MgVBe$_2$ (Pmm2); DFT (r2SCAN); density 2.83 g/cm³; energy above competing phases 218 meV/atom; cohesive energy 3.46 eV/atom; states at Fermi level 0.36 per eV per atom
SrPdBi$_2$ (I4/mmm), spin polarisation off; DFT (r2SCAN); density 8.84 g/cm³; cohesive energy 3.27 eV/atom; states at Fermi level 0.291 per eV per atom
La$_3$Co$_2$C$_3$ (I4/mmm); DFT (r2SCAN); density 6.35 g/cm³; energy above competing phases 141 meV/atom; cohesive energy 5.62 eV/atom; states at Fermi level 0.58 per eV per atom
RuSnSi$_2$As$_5$ (P2$_1$/c); r2SCAN+rVV10; density 5.83 g/cm³; energy above competing phases 87 meV/atom; cohesive energy 4.05 eV/atom; states at Fermi level 0.10 per eV per atom